HSE06 run on PtPbSbO6 (space group P312) finished: bulk elastic modulus = 122 GPa
r2SCAN run on yttrium indium selenide (Y2In2Se) (space group R-3m) finished: density = 6.213 g cm⁻³, average nearest-neighbour interatomic distance = 2.900 Å, lattice parameter a = 4.420 Å, c lattice constant = 23.05 Å, mean distance between the indium site and the 3 closest atoms = 2.734 Å
PBEsol run on ScAlN2 (space group P3m1), -0.75% uniaxial strain along [11-20] (remark: without LO-TO splitting) finished: top zone-centre optical mode = 666 cm⁻¹
r2SCAN run on Na2AuPO4 (space group I-42m) finished: cell volume per atom = 14 A^3/atom
PBEsol run on Mg3Pt3Ge (space group R-3m) finished: density of states within about 0.2 eV of the Fermi energy = 0.409 states/eV per atom, C11 = 180.2 GPa, C12 = 118.3 GPa, C13 = 71.38 GPa, C33 = 179.6 GPa, C44 = 21.91 GPa
HSE06 run on MnIr2 (space group Cmmm), +3.6% uniaxial strain along [010] finished: net magnetic moment μ = 1.1 Bohr magnetons per atom
GFN1-xTB (tight binding) run on ordered InP0.8Sb0.2 (space group I-4m2), -3% biaxial strain in the (001) plane, other dimensions held finished: lowest q = 0 optical phonon frequency ν_opt (minus sign if imaginary) = -41.92 cm⁻¹
HSE06 run on KNa2CuO2 (space group I4/mmm) finished: calculated lowest direct band-gap energy E_dir = 3.845 eV
r²SCAN+rVV10 run on Ta2NbTiS8 (space group Pmm2) finished: density of states within about 0.4 eV of the Fermi energy = 0.350 states/eV per atom, spin polarisation of the electronic states near the Fermi level = -2.82 %, maximum atom-resolved spin moment = 0.544 μ_B
PBEsol run on manganese hafnium chloride (MnHfCl6) (space group R-3) finished: C44 = 23.44 GPa, ν_H = 0.168, longitudinal sound speed in the polycrystalline material = 3.486 km/s, aggregate shear-wave velocity V_S = 2.203 km/s, Debye temperature derived from elastic moduli = 251.8 K
HSE06 run on In7PAs6 (space group R3m), +2% uniaxial strain along [11-20], other dimensions held finished: calculated lowest direct band-gap energy E_dir = 0.318 eV, strain-induced change in total energy = 3.650 meV/atom, σ_uniaxial (tensile > 0) = 2.074 GPa
SevenNet-0 (machine-learned potential) run on ZrPtNiCu (space group Pmmm) finished: bulk elastic modulus = 152 GPa
WC run on B2NP (space group R3m), +1.5% biaxial strain in the (10-10) plane finished: cell volume per atom = 9 A^3/atom
GFN1-xTB (tight binding) run on hexagonal diamond Si, +1% uniaxial strain along [0001], other dimensions held finished: strain-induced change in total energy = 1.151 meV/atom, σ_uniaxial (tensile > 0) = 1.651 GPa
HSE06 run on ordered In0.8Ga0.2P0.2As0.8 (space group R3m) finished: calculated energy band gap = 0.5 eV
PBEsol run on ordered Mg0.5Cd0.5Se0.25Te0.75 (space group Amm2) finished: aggregate shear-wave velocity V_S = 1.661 km/s, Debye temperature derived from elastic moduli = 175.2 K
r²SCAN+D3(BJ) run on francium lutetium telluride (FrLuTe2) (space group P6_3/mmc) finished: lowest q = 0 optical phonon frequency ν_opt (minus sign if imaginary) = 25.92 cm⁻¹, average ε_∞ = 6.138, orientationally averaged refractive index in the long-wavelength limit = 2.478, birefringence n_∥ − n_⊥ relative to the optic axis = -0.178
r2SCAN run on Sn3GeSi2 (space group Imm2) finished: density of states within about 0.2 eV of the Fermi energy = 0.025 states/eV per atom
HISS run on aluminum carbide (Al2C) (space group P-3m1) finished: density of states within about 0.2 eV of the Fermi energy = 0.271 states/eV per atom
PBEsol run on Cs2TeO4 (space group I-42m) finished: cell volume per atom = 33 A^3/atom
PET-MAD-S 1.6 (machine-learned potential) run on potassium calcium zinc fluoride (K2CaZnF6) (space group Fm-3m) finished: G_Hill = 29.35 GPa, isotropic Young's modulus in the Voigt–Reuss–Hill (VRH) scheme = 76.62 GPa, C11 = 129.1 GPa, C12 = 33.85 GPa, C44 = 21.01 GPa, ν_H = 0.305
PBEsol run on ordered Sr0.5Ca0.5AuSn (space group P-3m1) (remark: without LO-TO splitting) finished: top zone-centre optical mode = 205 cm⁻¹
r2SCAN run on ZrSi2C3 (space group Imm2) finished: hole effective mass m_h* harmonically averaged over directions = 0.812 mₑ
PBEsol run on tetragonal SrMoO4, +4.5% biaxial strain in the (100) plane, other dimensions held finished: calculated lowest direct band-gap energy E_dir = 3.724 eV
HSE06 run on YTi2Fe3 intermetallic (space group P4/mmm) finished: lowest q = 0 optical phonon frequency ν_opt (minus sign if imaginary) = 118.6 cm⁻¹
PET-OMAD-S+D3(BJ) (machine-learned potential) run on Ag4TiS4 (space group I-42m) finished: E_form = -0.5 eV per atom
LDA run on Mn2Bi intermetallic (space group P4/nmm) (remark: not the ground state) finished: density of states within about 0.2 eV of the Fermi energy = 0.789 states/eV per atom, spin polarisation of the electronic states near the Fermi level = -29.25 %, maximum atom-resolved spin moment = 3.723 μ_B
Stillinger-Weber (force field) run on hexagonal CdS, +1% uniaxial strain along [11-20] finished: strain-induced change in total energy = 0.802 meV/atom, σ_uniaxial (tensile > 0) = 1.030 GPa
r2SCAN run on calcium gallium nitride (CaGaN) (space group P4/nmm) finished: resistivity ρ at 300 K = 14 uOhm cm
PET-OMAD-S (machine-learned potential) run on cesium zinc arsenide (CsZnAs) (space group P6_3/mmc) finished: C44 = 15.91 GPa, ν_H = 0.213, longitudinal sound speed in the polycrystalline material = 3.519 km/s, aggregate shear-wave velocity V_S = 2.124 km/s, Debye temperature derived from elastic moduli = 225.5 K
r²SCAN+SOC run on half-Heusler MgAuSn finished: density of states within about 0.2 eV of the Fermi energy = 0.330 states/eV per atom, Fermi-surface average of v_F = 9.814 10⁵ m/s
r2SCAN run on silver lithium rhodium hydride (Ag2LiRhH6) (space group Fm-3m) finished: hole effective mass m_h* harmonically averaged over directions = 1.187 mₑ, highest Γ-point phonon frequency of the simulation cell = 2075 cm⁻¹